Simulation summary

zinc blende AlAs (F$\bar{4}$3m), As vacancy complexed with a C substitutional on As, charge +2, atom: As with 4 Al at 2.39 to 2.50 Å, 4.1 Å from the defect
functional: HSE06 ΔSCF on r2SCAN geometries
remark: such values missed their lab check; one k-point can split like atoms by about 0.3 eV
As 3d core-level shift relative to the perfect crystal: 0.78 eV

La$_2$Si$_2$O$_7$ (amorphous), reaction Si-O + NH3 → Si-NH2 + H-O of one molecule with one Si-O bond, scission of one typical 1.61 Å bond, first shell of attacked Si: 4 O, of departing O: 1 Si + 2 La, O-centered angles involving this bond 95° and 139°
functional: rev-vdW-DF2 on r2SCAN+rVV10 geometries
remark: not checked against measurements; a learned potential made the glass; other bonds change too; the search is unsure in glasses with a metal
encounter complex energy relative to the infinitely separated molecule and glass: 0.27 eV

amorphous In-Ga mixed oxide with a molar In-to-Ga ratio of 2:1, O atom (bonded to 2 In and 1 Ga; 3.46 Å from the defect) at interstitial H (charge -1; as a hydroxyl; nearest metals Ga at 2.5 Å, In at 2.5 Å, In at 2.9 Å, In at 2.9 Å and Ga at 2.9 Å)
functional: r²SCAN
remark: such values missed their lab check; a learned potential made the glass; metals trap two of the electrons, and in HSE06 such forms are almost never as stable as charge +1; includes a lasting rearrangement of the glass
¹⁷O quadrupole coupling C_Q (eQV_zz/h): 3.68 MHz
quadrupole asymmetry parameter η: 0.23

4H-SiC, Ti substitutional on Si complexed with a Mg substitutional on Si, 4H polytype, charge 0, spin 1, on the quasi-cubic site of Si and the quasi-cubic site of Si, about C1 symmetry, nucleus: C with 3 Si at 1.85 to 1.87 Å and 1 Mg at 2.14 Å, with the most spin
functional: DD-PBE0 on HSE06 geometries
remark: the ground state is unsure
isotropic ¹³C hyperfine coupling constant: 16.9 MHz
dipolar ¹³C hyperfine coupling constant T (A∥ = a$_{iso}$ + 2T): 21.8 MHz
spin-up minus spin-down electron count in the atom's Voronoi cell: 0.463 electrons

additional tungsten atom in the amorphous HfO$_2$ matrix, charge state +5, E$_F$ at midgap, averaged over the lowest-energy site of each cell
functional: PBEsol on r2SCAN geometries
remark: not checked against measurements; a learned potential made the glass; this method may prefer other sites
heat of solution relative to bulk W: 1.29 eV
incorporation energy relative to an isolated W atom: -7.85 eV

O-site F dopant in amorphous InGaZnO (In/Ga/Zn = 2/1/2), parent site O, CN = 3: Zn (1.97 Å), In (2.04 Å), In (2.09 Å)
functional: HSE06 (relaxed in HSE06)
remark: a learned potential made the glass; not checked against measurements; one site in one model
Fermi level, counted upwards from the conduction band minimum, at which the ion takes two electrons and parts into a neutral O vacancy and a distant ion (charge +1): 0.88 eV

α-cristobalite SiO2(101) with 4.9 single silanols per nm², reaction O-AlEt2* + O3 → O-AlEt(OOOEt)* (oxidant's insertion; following O-H* + AlEt3 → O-AlEt2* + C2H6; the grafted Al is bonded to one O and one OH of the surface), 1.63 nm² cell
functional: RPBE//r2SCAN+rVV10
remark: not checked against measurements
reaction energy from separated reactants to product: -2.89 eV
ΔE$_{rxn}$ from the separated reactants to the product, at the most favourable site found: -3.06 eV

perovskite-phase SrTiO$_3$ with Pb occupying 4 of the Sr sites in 8 formula units, one stress-free SQS supercell, P42mc symmetry, a$_{pc}$ ≤ b$_{pc}$ ≤ c$_{pc}$
functional: r2SCAN+rVV10
remark: not checked against measurements
unit-cell dimension a: 3.897 angstrom
b lattice parameter: 3.897 angstrom
cell length c: 4.005 angstrom
cell volume divided by the number of formula units: 60.82 Å^3
average cation–anion–cation bond angle between linked octahedra: 169.8 deg

HfO2 (Pca21), C on O's site next to Ti on Hf's site, charge +1, spin 1/2, on the O site with 3 Hf at a mean 2.10 Å, about C1 symmetry, nucleus: C with 1 O at 1.41 Å, 1 Ti at 1.94 Å and 1 Hf at 2.28 Å, part of the defect and with the most spin
functional: PBEsol on HSE06 geometries
remark: this charge is never the stable one; the electron may be partly the host's own
isotropic ¹³C hyperfine coupling constant: 41.9 MHz
dipolar ¹³C hyperfine coupling constant T (A∥ = a$_{iso}$ + 2T): 48.6 MHz
spin-up minus spin-down electron count in the atom's Voronoi cell: 0.544 electrons

the reaction Cu(CH3N(CH3)CH2C(CH3)O)* → Cu* + CH3N(CH3)CH2C(CH3)O* on Al/Cu-terminated η2-CuAl(001) (axes b < c < a)
functional: RPBE//rev-vdW-DF2
remark: the saddle has no imaginary mode on a rigid slab
activation barrier relative to the adsorbed reactant: 0.66 eV

2H-MoTe2 (P63/mmc) with Sb on 2.08% of the Te sites (5.4×10²⁰ cm⁻³), bulk layered crystal, periodic array of neutral dopants, at the undoped r2SCAN+rVV10 lattice, no spin-orbit coupling
functional: HSE06 on r2SCAN+rVV10 geometries
remark: this method missed its lab check; the mass is rough, as the band is strongly mixed; the sampled k-points may miss some valleys
optical m* for p-type carriers: 0.976 m_0
ω$_p$ (unscreened): 0.874 eV

host O atom near the interface of HfO$_2$ on Si(001), 0.3 Å into the amorphous HfO2 from interface 1, the upper (001) face of Si against HfO2, total charge +1, reaction: H in a bond of the channel → H on the interface's O
functional: HSE
remark: one path at one site in one model; not checked against measurements
total-energy change from initial to final state: 0.59 eV

initially bare Rh(100), after adsorbing 7.0 H per nm², reaction 1/2 H2(g) → H(surface), 1.15 nm² cell
functional: r2SCAN+rVV10
remark: this method missed its lab check; its electronic state is in doubt
average ΔE of reaction over the coverage range from zero to the present coverage: -0.64 eV
average reaction energy from 3.5 per nm² to this coverage: -0.64 eV

decomposition of surface-bound CH$_3$CH(CH$_3$)OH to surface-bound CH$_3$C(CH$_3$)OH and H on Ru(0001) with 2.9 coadsorbed PF$_3$ per nm², slab cell with a surface area of 1.02 nm²
functional: harmonic transition-state theory on RPBE//rev-vdW-DF2
remark: any barrier to entering the layer is left out; may be too fast, as any rise to the separated fragments isn't counted
log10 of the reactive sticking coefficient at 300 °C, neglecting site blocking by the layer: -14.6

BN (F-43m), C on N's site next to C on N's site, in its lowest form at each charge
functional: r²SCAN
remark: not checked against measurements
lowest of the three principal elastic dipole components, charge +1, Fermi level pinned to the VBM (positive = lattice dilation): -1.2 eV
intermediate principal value of the force dipole tensor (elastic dipole, positive for dilation of the crystal) in the +1 charge state, E$_F$ at the valence band top: 15.1 eV
largest principal value of the elastic dipole tensor in charge state +1 with the Fermi level at the VBM (positive for lattice expansion): 16.0 eV

bare AlN(10-10), ordered monolayer of the thiol C6H6S (R-SH → RS* + H*, R = phenyl, H* on a surface anion), 4.32 molecules per nm², 2 per cell
functional: rev-vdW-DF2
remark: not checked against measurements
reaction energy per molecule relative to the uncoated surface and gas-phase molecules (negative = favorable): -3.20 eV
areal reaction energy ΔE/A (uncoated surface and gas as reference, ΔE < 0 favorable): -13.8 eV/nm²

amorphous In-Zn mixed oxide with a molar In-to-Zn ratio of 1:1, O atom (bonded to 3 In and 1 Zn; 2.94 Å from the defect) at an O vacancy holding one H (charge +1; as H on metal; the missing O was bonded to 2 In and 2 Zn; nearest metals Zn at 1.9 Å, In at 2.1 Å, In at 2.2 Å, Zn at 2.3 Å and Zn at 3.0 Å)
functional: HSE06 on r2SCAN geometries
remark: such values missed their lab check; a learned potential made the glass
¹⁷O quadrupole coupling C_Q (eQV_zz/h): -3.64 MHz

ML SnTe (structure type: SnS), at +4% strain along the armchair axis with the other axis held, in a form that is relaxed from a start with the two planes slid opposite ways, and the metals close together between the chalcogens, on the polar form's lattice
functional: LDA
remark: not checked against measurements
energy measured from that of the polar phase: 195.36 meV per 4-atom cell

Ni at the Ir(111)/TaN(0001) coincidence interface with Ta-terminated WC-type TaN, Γ = 1/1.02 atoms/nm², 16:13 interface supercell, twisted by 13.9°, TaN lattice strained 2.7% and 2.7%
functional: r²SCAN
remark: not checked against measurements; an idealized interface, with no sites tried inside the TaN; the host has moments that may be an artifact; the conductor would break within itself first
solute free-surface segregation energy, Ir fracture surface vs bulk Ir substitutional site (negative if favourable): -0.27 eV

first intermediate in the aqueous cleavage of the Si-O bond of SiF3-OSn(OH)3 (a cluster model of a silicate of Sn) by HF, 3 further explicit waters, etchant at 1 mol/L, associative path; at this point: adduct
functional: ωB97M-V/SMD//B3LYP-D4
WBI of the Si–O bond to the leaving group: 0.77
IAO charge on the central Si atom: 2.02 e
partial charge on the leaving oxygen from intrinsic atomic orbital analysis: -1.05 e

amorphous In-Ga mixed oxide with a molar In-to-Ga ratio of 1:5, O atom (bonded to 3 Ga; 2.94 Å from the defect) at an O vacancy (charge 0; the missing O was bonded to 1 In and 2 Ga; nearest metals Ga at 1.6 Å, Ga at 2.1 Å, In at 2.2 Å, Ga at 3.0 Å and Ga at 3.3 Å)
functional: HSE06 on r2SCAN geometries
remark: such values missed their lab check; a learned potential made the glass
¹⁷O quadrupole coupling C_Q (eQV_zz/h): 5.35 MHz

LaCl$_3$(10$\bar{1}$0), reaction La* + 3 Cl* + 3 C2H6(g) → La vacancy + La(C2H5)3(g) + 3 HCl(g) at a top La atom (originally bonded to 8 Cl), 1.96 nm² slab cell
functional: HSE06-D3(BJ)//r2SCAN+rVV10
remark: r2SCAN+rVV10 missed its lab check on which materials etch
net reaction energy per atom removed: 13.19 eV

Nb$_4$N$_3$ (I4/mmm), Ni solute, chemical potentials bounded by the elemental phases or spontaneous vacancy formation, competing compounds not considered
functional: RPBE on r2SCAN geometries
remark: the same calculation in r2SCAN missed its lab check; this route is in doubt
Nb-rich equilibrium activation enthalpy of diffusion via V_Nb, with its most stable site as the zero of energy: 4.36 eV
equilibrium activation energy Q for diffusion via Nb vacancies in the N-rich limit, measured from its lowest-energy site: 2.73 eV

wurtzite AlN with Be on 8.33% of the cation sites and Zr on 8.33% of the cation sites, stress-free, one quasi-random Al40Be4Zr4N48 cell, uniform polarization reversal through the layered hexagonal structure
functional: HSE06 on r2SCAN+rVV10 geometries
calculated band gap (at the transition state): 3.04 eV